## Sc4PdAg3 (P4/mmm)
WC results
density of states within about 0.2 eV of the Fermi level: 0.838 states/eV per atom

## Pd3TaTi4 (P4/mmm)
DFT-HSE06 results
density of states within about 0.2 eV of the Fermi level: 0.783 states/eV per atom

## Ag2CaSi4SrZn2 (C222)
mBEEF results
density of states within about 0.2 eV of the Fermi level: 0.220 states/eV per atom

## Ni7Hg (Fm-3m)
OFR2 results
density of states within about 0.2 eV of the Fermi level: 1.292 states/eV per atom
spin polarisation near the Fermi level: -72.51 %
largest spin moment on one atom: 0.621 μB

## NiRuSn4 (R-3m)
r2SCAN+rVV10 results
density of states within about 0.2 eV of the Fermi level: 0.432 states/eV per atom

## CaIr2PSi (I4mm)
DFT (LDA) results
density of states within about 0.2 eV of the Fermi level: 0.317 states/eV per atom

## NiYZn4 (R3m)
DFT-PBEsol results
density of states within about 0.2 eV of the Fermi level: 0.535 states/eV per atom

## MoPt4 (I4/m), +1% equibiaxial strain in (001)
SCAN results
density of states within about 0.2 eV of the Fermi level: 0.930 states/eV per atom